{"compound": "K2CaMgF6", "space_group": "P4/mmm, no. 123", "method": "HSE06", "calculated band gap [eV]": 8.7}
{"compound": "NbPt12In3", "space_group": "P4/mmm, no. 123", "method": "r2SCAN", "volume [Å³ per atom]": 16}